Computed values

Compound, Symmetry, Case, Functional, Remark, Result
ZrVGe, P4/nmm, -, revTPSS, doubtful: it includes the strain energy of another functional's geometry, formation energy from the elements -0.80 eV per atom
AlB2P2As, I-4m2, +3% isotropic strain within the (100) plane, revM11, -, calculated band gap 5.59 eV
GePb2Si2C4Sn, P1, -, DFT-r2SCAN, -, average distance between Pb and its 3 nearest neighbours 2.329 Å
Ga3Al3TeSe2S3, P31m, +2% isotropic strain within the (0001) plane, DSH+SOC, -, "calculated direct gap Eg,dir 2.310 eV"
Mg3Cd2HgSe6, P3m1, -, DFT-PBEsol, -, lowest optical phonon frequency at Γ (imaginary shown as negative) 18.23 cm-1
Ca4Mn4Sn3Ge, I4mm, fixed Sr4Mn4Sn3Ge cell, MACE-MPA-0 (machine-learned potential), without LO-TO splitting, maximum zone-center phonon frequency (no LO-TO splitting) 173 cm-1
Ti2Sn, P6_3/mmc, -, DFT (LDA), doubtful, density of states within about 0.2 eV of the Fermi energy 0.527 states/eV per atom
LuIn6GaN8, P3m1, -, DFT-PBEsol, -, bulk modulus B 138 GPa
MgSc2ZrO6, R3, -, DFT-PBEsol, -, static relative permittivity 18.5
Rh2Cu3, R-3m, +1.5% biaxial strain in the (0001) plane, DFT-r2SCAN, -, length of lattice vector a 2.670 Å; cell parameter along the c axis 31.10 Å; mass density 10.29 g/cc; average nearest-neighbour interatomic distance 2.552 Å; distance from rhodium to the closest atom in its first coordination shell 2.622 Å; d_max from Rh to its first coordination shell 2.670 Å
Y2S, P4/nmm, -, DFT-PBEsol, -, density of states within about 0.2 eV of the Fermi energy 0.853 states/eV per atom; isotropically averaged Drude plasma energy 2.706 eV; Drude plasma frequency for light polarized in the basal plane 2.849 eV; c-axis Drude plasma frequency 2.395 eV; (ρλ)_avg over directions 22.75 10⁻¹⁶ Ω m²; ab-plane ρ × λ 21.53 10⁻¹⁶ Ω m²
Ba2CuSi, R3m, fixed Ba2PtSi cell, DFT-PBEsol, -, electrical resistivity at 300 K 84.6 μΩ cm